Computed values

At the MACE-MPA-0 (machine-learned potential) level, LaYCu2O4 [P2/m] (remark: doubtful: the cell and its end members may not have kept one structure) shows a formation energy referenced to the R-3m phases of LaCuO2 and YCuO2 of 10.93 meV atom⁻¹.